{"compound": "ReO3-type iron(III) fluoride", "space_group": "Pm-3m", "method": "r2SCAN+U", "epitaxial strain on nickel (111) at the optimal symmetry-conserving lattice match [%]": 9.8, "minimal coincident interface area (MCIA) with Ni(111) at 2% tolerance [Å²]": 100, "lattice mismatch strain with Ni(111) at the best simple match [%]": 9.8}
{"compound": "AcCrO3", "space_group": "Pm-3m", "method": "r2SCAN+U", "epitaxial strain on nickel (111) at the optimal symmetry-conserving lattice match [%]": 11.7, "minimal coincident interface area (MCIA) with Ni(111) at 2% tolerance [Å²]": 84, "epitaxial strain on Ni(111) (best simple symmetry-preserving lattice match) [%]": 11.7, "lattice mismatch strain with Ni(111) at the best simple match [%]": 11.7}